Computed values

Crystal	Space group	System	Method	Remark	Result
Ag1 Au1 Cu1 La1	R3m	-	r2SCAN+SOC	-	calculated bandgap energy 0.00 eV
C2 Si1 Ti1	Cm	-	CAM-B3LYP	-	calculated minimum vertical band gap 5.072 eV
Ag1 Cu2 Pt1	Cmmm	-	HSE06	-	electronic DOS in a window of about ±0.2 eV centered on the Fermi energy 0.215 states/eV per atom; Fermi velocity averaged over the Fermi surface 10.26 10⁵ m/s
Fe1 Pd1	I4<sub>1</sub>/amd	-	PET-OMat-S (machine-learned potential)	-	minimum optical phonon frequency ω<sub>min</sub> at the Γ point (imaginary modes negative) 152.0 cm-1
Ga1 In2 P3	Cmc2<sub>1</sub>	-	LDA	-	reciprocal of the direction-averaged inverse hole effective mass 0.138 m₀
Cs1 Pb1 Se3	P-1	-	HSE06	-	calculated minimum vertical band gap 1.302 eV
Hf1 N3 Ti1 W1	P-3m1	-	PBEsol	-	minimum optical phonon frequency ω<sub>min</sub> at the Γ point (imaginary modes negative) 77.77 cm-1
Mn2AlGe	I4mm	+2% uniaxial strain along [110], other dimensions held	PBEsol	-	minimum optical phonon frequency ω<sub>min</sub> at the Γ point (imaginary modes negative) 106.3 cm-1
Ge1 Ti1 Zr1	P4/nmm	in the unit cell of TiVGe	PBEsol	-	phonon contribution to the basal-plane electrical resistivity at 300 K 25.05 μΩ cm; c-axis resistivity due to electron-phonon scattering at 300 K 24.81 μΩ cm; electron-phonon mass enhancement parameter λ 0.389; electronic mean free path ℓ at 300 K 6.319 nm
K2Zn2STe2	C2/m	-	r²SCAN	-	effective mass of electrons 0.32 m₀
ordered Mo<sub>0.375</sub>W<sub>0.625</sub>	C2	in the unit cell of Nb<sub>3</sub>W<sub>5</sub>	LDA	-	electronic DOS in a window of about ±0.2 eV centered on the Fermi energy 0.561 states/eV per atom
MgPb4Se5	C2/m	-	OFR2	doubtful: it includes the strain energy of another functional's geometry	heat of formation -0.75 eV atom⁻¹